With r²SCAN+U+rVV10, we obtain for β-V2O5 a G of 48 GPa and an E of 116 GPa.
With r²SCAN+U, we obtain for tetragonal NiRh2O4 (I41md, #109) a ΔE_f of -1.00 eV per atom.
With r²SCAN+rVV10, we obtain for triclinic CoRuWTe6 (P-1, #2) (remark: the magnetic order is undecided) a maximum magnetic moment on an individual atom of 1.26 Bohr magnetons, a volume magnetization μ_0M of 0.05 T, an abs(P(E_F)) of 61 % and an energy of the lowest non-ferromagnetic order relative to the ferromagnetic state of 0.0 meV per magnetic atom.
With r²SCAN, we obtain for Zr2VB2 (P4/mbm) a G of 131.6 GPa and an E of 314 GPa.
With r²SCAN, we obtain for monoclinic Mg3ZrO5 (Pc, #7) a ΔE_f of -3.19 eV per atom.
With r²SCAN+U, we obtain for Cu3NiO6 (Ibca) a net magnetization of 0.09 μB per atom.
Calculations on cubic Na2InBi (Fm-3m, #225) with r²SCAN+rVV10 yield a V/N of 26.9 A^3/atom.
Calculations on monoclinic Na4MgIn2TiSe2S6 (C2/m, #12) with HSE06 yield a net magnetization of 0.00 μB per atom.